DFT results

Crystal, Symmetry, Method, Computed direct band gap [eV]
Li3AgBr4, Pm-3m, HSE06, 4.51
Li3Ca2MgAs3, R3m, HSE06, 2.43
TaK3O4, "C2/m, #12", HSE06, 5.59
Ra2TiSnO6, Fm-3m, HSE06, 4.18